Simulation summary

We ran PBE+D3(BJ) on a sheet of TiSeTe (two layers, turned 180°, Se over Te) (remark: doubtful) and found that its vacuum work function is 4.7 eV.

When HfZrSiGeO8 in I-4 ((1,1) superlattice) is calculated with SevenNet-l3i5 (machine-learned potential), the heat of formation is -2.8 eV atom⁻¹.

When Hf2CN in P4/nmm ((4,4) superlattice) is calculated with vdW-DF-cx (remark: doubtful: the k-mesh, or the interpolation on it, may be too coarse), the average DOS within approximately ±0.4 eV of the Fermi level is 0.192 states/eV per atom.

When HfTiO4 (hafnium titanate) in P2/c ((2,2) superlattice) is calculated with PBE, the atomic volume is 13 Å^3/atom.

We ran PBE on CuAu-ordered Ga2SbAs in P-4m2 (1 + 1 superlattice) (remark: doubtful: the k-mesh, or the interpolation on it, may be too coarse) and found that its incompressibility is 51 GPa.

We ran AM05 on Fe2PdPtNi4 in Pm (2 + 2 superlattice) and found that its average DOS within approximately ±0.4 eV of the Fermi level is 0.944 states/eV per atom, its spin polarisation of the electronic states near the Fermi level is -56.67 % and its largest local spin magnetic moment μ_spin is 2.987 μ_B.

When Pt2NiPdGe4 in P21 ((2,2) superlattice) is calculated with PBE, the heat of formation is -0.4 eV atom⁻¹.

We ran PET-OMAD-S+D3(BJ) (machine-learned potential) on Zn4TeSeS2 in P-4m2 ((3,3) superlattice) and found that its atomic volume is 21 Å^3/atom.